DFT results

Formula & Space group & System & Functional & Static permittivity \\
\hline
MgCd$_2$ZnS$_4$ (magnesium cadmium zinc sulfide) & #156 & +1% biaxial strain in the (0001) plane & DFT-PBEsol & 8.9 \\